Crystal, System, Theory, Remark, Reactant adsorption energy (negative if bound) [eV], net energy change from isolated reactants to isolated products [eV], E(adsorbed products) − E(separated reactants) [eV], Desorption energy E_des of the volatile product [eV]
single-silanol-terminated (101) surface of α-cristobalite SiO2 with a hydroxyl density of 4.9 nm⁻², "etch step (*O)3Si(OCH3) + HCl(g) → (*O)3SiCl + CH3OH(g) (HCl replacing OCH3), 1.63 nm² cell", HSE06-D3(BJ)//r2SCAN+rVV10, not checked against measurements, -0.49, 0.17, -0.11, 0.29